r²SCAN+rVV10 run on ZnIn2GeN4 (Pmn21) finished: formation energy = -0.25 eV atom⁻¹
r²SCAN+rVV10 run on HfTaGe (Pnma) finished: elongation of the equilibrium morphology = 1, Wulff shape flatness = 1.042, relative area of the most exposed facet family in the Wulff construction = 30 %, weighted surface energy γ̄ (Wulff shape) = 2.56 J/m^2, 5 nm particle formation energy = -0.303 eV atom⁻¹, Wulff shape sphericity Ψ = 0.95
r²SCAN+U run on SrCu2O2 (I41/amd) finished: mass per unit volume = 5.64 g/cc, ΔE vs. competing phases = -11 meV/atom [expt.: density 5.51 g/cm³ (single crystal, direct density measurement)]
r²SCAN+U ΔSCF, scaled to measurement run on barium cyanamide (I4/mcm) finished: estimated E_abs (Ce³⁺, lowest 4f→5d) = 2.70 eV
band alignment in G0W0 (on r²SCAN's bands) run on ordered Mg0.75Cd0.25Te (1 0 0) surface (P-4m2) finished: ionisation energy of the most stable surface (G₀W₀) = 6.96 eV, electron affinity χ at the G_0W_0 level = 3.57 eV
r2SCAN run on ordered TiGe0.25Si0.75 (P21/m), B interstitial finished: interstitial boron binding energy = -1.23 eV, relaxation volume Ω_rel of an interstitial boron atom = 6.7 Å3, difference in total cell magnetic moment (with minus without one interstitial B atom) = 0.00 μ_B
LDA run on Zn3BeSe4 (I-42m) finished: mass per unit volume = 5.37 g/cc, ΔE vs. competing phases = 8 meV/atom
r2SCAN run on Hf5ZnSb3 (P63/mcm) finished: mass per unit volume = 12.05 g/cc, ΔE vs. competing phases = -25 meV/atom, atomisation energy per atom = 5.11 eV atom⁻¹, DOS at E_F = 0.41 per eV per atom
r2SCAN run on Ni4Ta2O9 (10-12) surface (P-3c1) finished: surface formation energy = 1.20 J/m^2
r2SCAN run on Mg2OSe (I-42d) finished: total magnetic moment per atom = 0.00 Bohr magnetons per atom
r²SCAN+rVV10 run on potassium metatitanate (1 1 2) surface (Cmcm) finished: surface formation energy = 0.75 J/m^2
r2SCAN run on Mg2HfTa3N6 (P63/mcm), neutral missing N atom, in the nitrogen-rich limit finished: formation energy = 3.56 eV